* Pb2SnS2Se (space group P3m1): HSEsol calculated direct gap Eg,dir 0.275 eV
* AcAgOS (space group #129), in the AcAgOSe lattice: HSE06 hybrid DFT calculated direct gap Eg,dir 2.019 eV
* MgHg2ZnTe4 (space group #156): HSE06 hybrid DFT calculated direct gap Eg,dir 0.860 eV
* AgZn2InSe4 (space group #121), (001) in-plane biaxial strain of -4.5%: WC calculated direct gap Eg,dir 0.241 eV